With rVV10, we obtain for a sheet of TiTe (P4/nmm) (2 layers) a cleavage energy E_cl of 0.6 J/m².
With PET-OMAD-S (machine-learned potential), we obtain for AgRh3Pt5 (Fmm2) a bulk elastic modulus of 248 GPa.
Calculations on Hf substituting for Nb (site 2 of 3) in ZrNb5C5 (P-1) (1 in 15) with r²SCAN yield a ΔE_sub of -0.6 eV.
Calculations on Mg substituting for Mn in MnNiF6 (R-3) (1 in 4) with PBEsol yield a net spin magnetic moment per cell of 15 μB and a highest spin magnetic moment among all atomic sites of 2.610 μB.
Calculations on a S-for-Br substitution (S_Br) in triclinic PdSe6Br2 (#2) (1 in 6) with r2SCAN+D3(BJ) yield a net spin magnetic moment per cell of 1 μB and a highest spin magnetic moment among all atomic sites of 0.283 μB.
With PBEsol, we obtain for hexagonal InAu2Sb (#187) (remark: without LO-TO splitting) an ω_max(Γ) of 163 cm⁻¹.
Calculations on a Pb-for-In substitution (Pb_In) in orthorhombic InAu2Bi (#59) (1 in 8) with SevenNet-l3i5 (machine-learned potential) (remark: doubtful: it relaxed to a cell whose proportions differ from the given one's by over 8%) yield a ΔE_sub of 0.4 eV.
With HSE06, we obtain for a Bi-for-Te substitution (Bi_Te) (site 3 of 3) in monoclinic Hg5SSeTe3 (#8) (1 in 9) (remark: doubtful: it includes the strain energy of another functional's geometry) a ΔE_sub of 1.4 eV.
With HSEsol, we obtain for a (110) film of PdNi4 (about 8 Å thick ({210} on the underlying cubic axes)) (remark: doubtful) a work function φ of 4.2 eV.
With SOGGA, we obtain for As substituting for O in NiRh2O4 (I41/amd) (1 in 16) (remark: doubtful: it includes the strain energy of another functional's geometry) a ΔE_sub of 2.3 eV.
With r²SCAN, we obtain for a Pt-for-Sn substitution (Pt_Sn) in rutile SnO2 (#136) (1 in 8) a ΔE_sub of 4.0 eV.
With rev-vdW-DF2, we obtain for the (11-20) surface of Hf6CN2 (P-31m) (8.3 Å film) a work function φ of 3.5 eV.
With PET-OMat-S (machine-learned potential), we obtain for the (010) surface of GeSi3C3Sn (Amm2) (10.3 Å film) a specific surface energy of 1.3 J/m².
Calculations on InGa5Al2N2P6 (Cm) with PET-OMAD-S (machine-learned potential) yield a bulk elastic modulus of 88 GPa.
Calculations on a neutral Hg-on-Pb antisite defect (Hg_Pb) in orthorhombic PbHgZn2Te4 (#25) (32-atom cell) with HISS yield a computed widest band gap in the vicinity of the Fermi level of 1.343 eV and a computed HOMO-LUMO gap of 1.343 eV.
With r²SCAN, we obtain for a neutral missing Cu atom (V_Cu) in monoclinic Au5Ag2Cu (#12) (32-atom cell) an average outward breathing displacement of the defect's nearest neighbours of -0.010 Å and a maximum displacement of a host atom from its unrelaxed position of 0.027 Å.
Calculations on a Pt-for-Ni substitution (Pt_Ni) in awaruite (Ni3Fe) (1 in 24) with PBEsol yield a cell length a of 3.507 Å, an average nearest-neighbor distance at the 12-coordinate dopant site of 2.529 Å and a ΔV_atom/V_atom of 1.682 %.
With r2SCAN+D3(BJ), we obtain for an atomically thin sheet of monoclinic B2S2O9 (#5) (3 layers) a CBM depth below vacuum of 2.1 eV.
With PBEsol, we obtain for an atomically thin sheet of Sc2Sb2STe5 (remark: doubtful) a CBM depth below vacuum of 4.3 eV.
Calculations on Nb substituting for Ti in ScTiIrCo (F-43m) (1 in 8) with PBEsol yield a ΔE_sub of 0.9 eV.
Calculations on a film, in (100) orientation, of SrTiN2 (about 10 Å thick, with Zr for the outermost Ti) with r²SCAN yield an E_vac − E_VBM of 2.9 eV.
With PBEsol, we obtain for a (001) film of MnBiSe2Br (about 13 Å thick, with As for the outermost Bi) a computed bandgap energy of 0.0 eV.
Calculations on the (101) surface of Ti4Rh5Al (P4/mmm) (11.5 Å film) with r²SCAN yield a near-Fermi-level density of states (DOS, window half-width ≈ 0.2 eV) of 0.661 states/eV per atom.
With AM05, we obtain for a (100) slab of orthorhombic Cu2SnS3 (#36) (11.4 Å film) (remark: doubtful: it includes the strain energy of another functional's geometry) a specific surface energy of 0.3 J/m².